{"compound": "Ru-doped 2H-MoS2 (P63/mmc) with 4.17% of Mo sites substituted (7.7×10²⁰ cm⁻³)", "system": "bulk layered material, dopants in the neutral charge state, periodically repeated, pristine-host r2SCAN+rVV10 cell, C2v (mm2) point symmetry at the dopant site, without SOC", "method": "r²SCAN on r²SCAN+rVV10 geometries", "remark": "not checked against measurements; another form is close in energy, and other methods may prefer it", "calculated bandgap from the top of the filled bands to the bottom of the empty bands in the doped cell, on the sampled k-mesh [eV]": 0.400}
{"compound": "MgZnO2 (Pmc21) with 12.5% of the Zn sites occupied by Sn (2.6×10²¹ cm⁻³)", "system": "ordered alloy, periodic dopants in charge state q = 0, undoped lattice parameters from r2SCAN, w/o SOC", "method": "HSE06 on r²SCAN geometries", "remark": "not checked against measurements; the host is distorted throughout the cell", "calculated bandgap from the top of the filled bands to the bottom of the empty bands in the doped cell, on the sampled k-mesh [eV]": 2.875}
{"compound": "InGaZnO4:Te (R3m, 11.1% substitution on the Ga site, [Te] = 1.4×10²¹ cm⁻³)", "system": "Ga and Zn on separate crystal planes, periodically arranged neutral dopants, cell fixed to the undoped r2SCAN one, site point group m, spin-orbit interaction omitted", "method": "HSE06 on r²SCAN geometries", "remark": "not checked against measurements; another form is close in energy, and other methods may prefer it", "calculated bandgap from the top of the filled bands to the bottom of the empty bands in the doped cell, on the sampled k-mesh [eV]": 1.343}
{"compound": "heavily C-doped Si3Ge (P-4m2) with 1.04% substitution on the Si sublattice (3.8×10²⁰ cm⁻³)", "system": "ordered alloy, periodic neutral doping, site next to 4 Si atoms, host r2SCAN lattice (no dopant-induced strain), site symmetry -42m, without spin-orbit coupling", "method": "TASK on r²SCAN geometries", "remark": "not checked against measurements; another form is close in energy, and other methods may prefer it", "calculated bandgap from the top of the filled bands to the bottom of the empty bands in the doped cell, on the sampled k-mesh [eV]": 0.736}